First-principles data

| Formula | Symmetry | System | Functional | Ionization energy [eV] |
|---|---|---|---|---|
| PdGeSe4 | - | free-standing 2D crystal | r²SCAN+rVV10 | 5.85 |
| CdFrP(100) slab | P4/nmm | 15.7 Å film | HSEsol+SOC | 3.23 |
| W2Ca3N6 | - | (101)-oriented film, about 8 Å thick (on the ordered crystal's own axes), with As for the outermost N | HISS | 5.58 |
| ZnCu2SiSSe3(010) slab | Cm | 7.7 Å film | DFT-PBEsol | 5.39 |